Simulation summary

## rhombohedral IrFe3Si4 [No. 146], Si-site Al (next to 6 Fe, 1 Ir and 6 Si), 1 out of 16
r2SCAN results
density of states N(E) averaged over approximately E_F ± 0.4 eV: 0.434 states/eV per atom
DOS spin polarization near E_F: -52.63 %
total magnetization of the cell: 13.71 μ_B

## trigonal SnWS4 [No. 164], S-site Cl (site 3 of 4), 1 out of 24
PBEsol results
computed ε(lowest unoccupied) − ε(highest occupied): 0.000 eV

## orthorhombic Ga2CuAgSe4 [No. 38]
PBEsol results
bulk modulus K: 65 GPa

## hexagonal MoBaO3 [No. 194]
PBEsol+DMFT results
largest persistent d-electron local moment in the paramagnet: 0.474 μ_B
instantaneous d-shell moment (maximum over sites): 1.677 μ_B

## trigonal In2Hf6N (0001) [No. 164], film 10.2 angstroms in thickness
r2SCAN results
surface energy γ: 1.88 J m⁻²

## trigonal MoNb2TaC2 [No. 156], C-site Si (next to 6 Nb), 1 out of 8
PBEsol results
substitution energy E_sub: 3.56 eV

## orthorhombic Ga2Ni2Sr [No. 67], Ni-site Pd (5-fold site), 1 out of 12
HSE06 results
substitution energy E_sub: -1.16 eV

## tetragonal GaInCa2N2 [No. 99]
GAM results
density of states N(E) averaged over approximately E_F ± 0.4 eV: 0.128 states/eV per atom

## trigonal CoFe5Mn2 [No. 156]
MEAM (force field) results
Hill-averaged shear modulus G_H: 46.88 GPa
Young's modulus (Voigt–Reuss–Hill average): 128.8 GPa
elastic stiffness c11: 236.9 GPa
elastic stiffness c12: 145.6 GPa
elastic stiffness c13: 122.7 GPa
elastic stiffness c33: 271.9 GPa

## cubic PdMoTiZr (110) [No. 216], film 9.1 angstroms in thickness
HSE06 results
E_vac − E_F: 4.26 eV

## tetragonal In3MgSr [No. 119], In-site Ag (5-fold site), 1 out of 15
r2SCAN+SOC results
density of states N(E) averaged over approximately E_F ± 0.4 eV: 0.291 states/eV per atom

## orthorhombic PtGe2 (platinum digermanide) [No. 58], (110) surface plane, film 8.5 angstroms in thickness
WC results
density of states N(E) averaged over approximately E_F ± 0.4 eV: 0.362 states/eV per atom